DFT results

Mo7B3 (P63mc) was studied in DFT (r2SCAN), where its electrical resistivity of a square nanowire 8 nm wide at 300 K (r2SCAN, with any SOC correction) equals 150.3 μΩ·cm, its τ_Drude (300 K, r2SCAN, SOC-corrected where applicable) equals 4.0 fs, its electrical resistivity due to phonon scattering at 77 K in the Ziman approximation, using r2SCAN with any correction for spin-orbit interaction equals 20.75 μΩ·cm, its plasma energy ħω_p calculated with r2SCAN, including any SOC shift equals 3.04 eV, its relative increase in electron-phonon resistivity with temperature at 300 K in r²SCAN (spin-orbit correction included, if any) equals 0.371 % per K and its ρ_max/ρ_min over directions (r2SCAN, SOC-corrected where applicable) equals 1.02.